When the (0001) surface of Nb2Fe3Co (space group P63/mmc) is calculated with RPBE, the adsorption energy of O by RPBE is -1.67 eV.
We ran r²SCAN+rVV10 on Ga2SnBr6 (space group R3) and found that its volume is 32.4 Å³ per atom.